Calculated properties

| Formula | Symmetry | System | Functional | Result |
|---|---|---|---|---|
| CN4V5 | I4/m | - | PET-OMat-S (machine-learned potential) | formation energy per atom -0.94 eV per atom |
| GeSe (germanium monoselenide) | - | 2D slab, under an in-plane biaxial strain of +1.5% | HSE06 | calculated bandgap 1.67 eV |
| GeO6Si2 | C222 | - | PBE | volume per atom 14.8 Å^3/atom |
| chalcopyrite CuGaS2 | I-42d | started as Cc | PW91 | total-energy difference E − E_I-42d 0.000 meV per atom |